LAK predicts that C5Ti8 (R-3m, no. 166) (r2SCAN structure) has a ballistic conductance per unit area across the (0001) plane of 0.223 ×10¹⁵ S/m², a ballistic conductance per unit area across the (10-10) plane of 0.244 ×10¹⁵ S/m², a ballistic conductance per unit area across the (11-20) plane of 0.237 ×10¹⁵ S/m² and a ballistic conductance per unit area across the (10-11) plane of 0.245 ×10¹⁵ S/m². PBEsol predicts that La2C3 (I-43d) (r2SCAN structure) has a ballistic conductance per unit area across the (001) plane of 0.171 ×10¹⁵ S/m², a ballistic conductance per unit area across the (110) plane of 0.173 ×10¹⁵ S/m² and a ballistic conductance per unit area across the (111) plane of 0.173 ×10¹⁵ S/m². PBEsol predicts that marcasite-type CuSe2 (r2SCAN structure, axes c < a < b) has a ballistic conductance per unit area across the (001) plane of 0.534 ×10¹⁵ S/m², a ballistic conductance per unit area across the (100) plane of 0.612 ×10¹⁵ S/m², a ballistic conductance per unit area across the (010) plane of 0.464 ×10¹⁵ S/m², a ballistic conductance per unit area across the (110) plane of 0.589 ×10¹⁵ S/m², a ballistic conductance per unit area across the (101) plane of 0.563 ×10¹⁵ S/m² and a ballistic conductance per unit area across the (011) plane of 0.541 ×10¹⁵ S/m². LAK predicts that In4Sr (I4/mmm, no. 139) (r2SCAN structure) has a ballistic conductance per unit area across the (001) plane of 0.147 ×10¹⁵ S/m², a ballistic conductance per unit area across the (100) plane of 0.321 ×10¹⁵ S/m², a ballistic conductance per unit area across the (110) plane of 0.306 ×10¹⁵ S/m², a ballistic conductance per unit area across the (101) plane of 0.301 ×10¹⁵ S/m² and a ballistic conductance per unit area across the (111) plane of 0.296 ×10¹⁵ S/m². r2SCAN + SOC gives C36 NbZn2 (P63/mmc, no. 194) (r2SCAN structure) a ballistic conductance per unit area across the (0001) plane of 0.249 ×10¹⁵ S/m², a ballistic conductance per unit area across the (10-10) plane of 0.237 ×10¹⁵ S/m², a ballistic conductance per unit area across the (11-20) plane of 0.241 ×10¹⁵ S/m² and a ballistic conductance per unit area across the (10-11) plane of 0.238 ×10¹⁵ S/m². PBEsol predicts that ScRu2 (P63/mmc) (r2SCAN structure) has a ballistic conductance per unit area across the (0001) plane of 0.935 ×10¹⁵ S/m², a ballistic conductance per unit area across the (10-10) plane of 0.595 ×10¹⁵ S/m², a ballistic conductance per unit area across the (11-20) plane of 0.615 ×10¹⁵ S/m² and a ballistic conductance per unit area across the (10-11) plane of 0.724 ×10¹⁵ S/m². LAK predicts that Pt2ScSi (Cmcm, no. 63) (r2SCAN structure, axes a < c < b) has a ballistic conductance per unit area across the (001) plane of 0.269 ×10¹⁵ S/m², a ballistic conductance per unit area across the (100) plane of 0.471 ×10¹⁵ S/m², a ballistic conductance per unit area across the (010) plane of 0.234 ×10¹⁵ S/m², a ballistic conductance per unit area across the (110) plane of 0.458 ×10¹⁵ S/m², a ballistic conductance per unit area across the (101) plane of 0.423 ×10¹⁵ S/m² and a ballistic conductance per unit area across the (011) plane of 0.272 ×10¹⁵ S/m². HSE06 predicts that Pb3TeZr5 (P63/mcm, no. 193) (r2SCAN structure) has a ballistic conductance per unit area across the (0001) plane of 0.193 ×10¹⁵ S/m², a ballistic conductance per unit area across the (10-10) plane of 0.139 ×10¹⁵ S/m², a ballistic conductance per unit area across the (11-20) plane of 0.140 ×10¹⁵ S/m² and a ballistic conductance per unit area across the (10-11) plane of 0.178 ×10¹⁵ S/m². r2SCAN + SOC gives Ca2Hg (Pnma, no. 62) (r2SCAN structure, axes b < a < c) a ballistic conductance per unit area across the (111) plane of 0.333 ×10¹⁵ S/m². HSE06 predicts that Al4LuNi (Cmcm, no. 63) (r2SCAN structure, axes a < c < b) has a ballistic conductance per unit area across the (001) plane of 0.495 ×10¹⁵ S/m², a ballistic conductance per unit area across the (100) plane of 0.556 ×10¹⁵ S/m², a ballistic conductance per unit area across the (010) plane of 0.290 ×10¹⁵ S/m², a ballistic conductance per unit area across the (110) plane of 0.543 ×10¹⁵ S/m², a ballistic conductance per unit area across the (101) plane of 0.549 ×10¹⁵ S/m² and a ballistic conductance per unit area across the (011) plane of 0.464 ×10¹⁵ S/m². LAK predicts that HgMg2 (Pnma, no. 62) (r2SCAN structure, axes b < a < c) has a ballistic conductance per unit area across the (111) plane of 0.603 ×10¹⁵ S/m². TASK gives Al5Mo (R-3c) (remark: not checked against measurements) a ballistic conductance per unit area across the (0001) plane of 0.383 ×10¹⁵ S/m², a ballistic conductance per unit area across the (10-10) plane of 0.345 ×10¹⁵ S/m², a ballistic conductance per unit area across the (11-20) plane of 0.339 ×10¹⁵ S/m², a ballistic conductance per unit area across the (10-11) plane of 0.346 ×10¹⁵ S/m² and a mean ballistic G/A, averaged over all planes of 0.350 ×10¹⁵ S/m². RPBE gives Ag5Sr (P6/mmm, no. 191) (remark: not checked against measurements) a ballistic conductance per unit area across the (0001) plane of 0.732 ×10¹⁵ S/m², a ballistic conductance per unit area across the (10-10) plane of 0.497 ×10¹⁵ S/m², a ballistic conductance per unit area across the (11-20) plane of 0.507 ×10¹⁵ S/m², a ballistic conductance per unit area across the (10-11) plane of 0.663 ×10¹⁵ S/m² and a mean ballistic G/A, averaged over all planes of 0.598 ×10¹⁵ S/m². HSE06 gives TiRh3 (Pm-3m) (remark: not checked against measurements) a ballistic conductance per unit area across the (001) plane of 0.935 ×10¹⁵ S/m², a ballistic conductance per unit area across the (110) plane of 0.943 ×10¹⁵ S/m², a ballistic conductance per unit area across the (111) plane of 0.980 ×10¹⁵ S/m² and a mean ballistic G/A, averaged over all planes of 0.956 ×10¹⁵ S/m². PBEsol gives Cu2P2Zr (P-3m1, no. 164) (r2SCAN structure) a ballistic conductance per unit area across the (0001) plane of 0.254 ×10¹⁵ S/m², a ballistic conductance per unit area across the (10-10) plane of 0.189 ×10¹⁵ S/m², a ballistic conductance per unit area across the (11-20) plane of 0.186 ×10¹⁵ S/m² and a ballistic conductance per unit area across the (10-11) plane of 0.202 ×10¹⁵ S/m². PBEsol predicts that Ag2CaGe2 (I4/mmm, no. 139) (r2SCAN structure) has a ballistic conductance per unit area across the (001) plane of 0.582 ×10¹⁵ S/m², a ballistic conductance per unit area across the (100) plane of 0.426 ×10¹⁵ S/m², a ballistic conductance per unit area across the (110) plane of 0.446 ×10¹⁵ S/m², a ballistic conductance per unit area across the (101) plane of 0.457 ×10¹⁵ S/m² and a ballistic conductance per unit area across the (111) plane of 0.450 ×10¹⁵ S/m².